DFT results

* Cu15In4 (#123), Pd_Cu (site 4 of 6), 3.33% Pd: r2SCAN meta-GGA electronic DOS in a window of about ±0.4 eV centered on the Fermi energy 0.304 states/eV per atom
* NiCu5Al6 (#65): HSE06 hybrid DFT electronic DOS in a window of about ±0.4 eV centered on the Fermi energy 0.169 states/eV per atom
* Sc3PdGa5 (#189): r2SCAN meta-GGA electronic DOS in a window of about ±0.4 eV centered on the Fermi energy 0.265 states/eV per atom
* NiCu5In2 (#123), neutral V_In (next to 12 Cu), 32-atom cell: r2SCAN+rVV10 electronic DOS in a window of about ±0.4 eV centered on the Fermi energy 0.381 states/eV per atom